We ran r2SCAN+rVV10 on triclinic HfNb2O7 (P-1) and found that its average volume per atom is 10.1 Å³ per atom.

We ran DFT (r2SCAN) on cubic TiVN2 (Fd-3m) and found that its average volume per atom is 9.3 Å³ per atom.

We ran DFT (r2SCAN) on orthorhombic FeB7 (Imm2) and found that its average volume per atom is 7.8 Å³ per atom.

We ran r2SCAN+rVV10 on monoclinic Ga3SbAs2 (C2) and found that its average volume per atom is 24.3 Å³ per atom.

We ran DFT (r2SCAN) on monoclinic Ru3Ge (P2_1/m) and found that its average volume per atom is 13.6 Å³ per atom.

When rhombohedral NaTbO2 (R-3m) is calculated with DFT (r2SCAN), the average volume per atom is 14.0 Å³ per atom.

We ran r2SCAN+rVV10 on monoclinic LaAu3S3 (P2/c) and found that its average volume per atom is 25.1 Å³ per atom.

We ran r2SCAN+rVV10 on orthorhombic Mg3O2Se (Cmcm) and found that its average volume per atom is 14.7 Å³ per atom.

When Ru2WO7 (P21/c) is calculated with r2SCAN+rVV10, the average volume per atom is 11.1 Å³ per atom.

We ran r2SCAN+U on ZnSc2CrO6 (P1) and found that its average volume per atom is 11.0 Å³ per atom.

We ran r2SCAN+rVV10 on monoclinic In2AlAsP2 (P2) and found that its average volume per atom is 24.4 Å³ per atom.

When orthorhombic Ti2TaVN6 (Pmn2_1) is calculated with DFT (r2SCAN), the average volume per atom is 9.2 Å³ per atom.